First-principles data

crystal & system & method & shortest bond from adsorbate Co to surface Co [Å] & longest Co-N bond length within the adsorbate [Å] & C-N bond length within the adsorbate [Å] & C-C bond length within the adsorbate [Å] \\
\hline
Co(tmeda) adsorbed on Co(0001) & tmeda: tetramethylethylenediamine & rev-vdW-DF2 & 2.28 & 2.21 & 1.48 & 1.51 \\